| Crystal | Symmetry | Functional | Highest zone-centre vibration of the computed cell [cm⁻¹] |
|---|---|---|---|
| LaYbH2O4 | Pm | GGA-PBEsol | 3656 |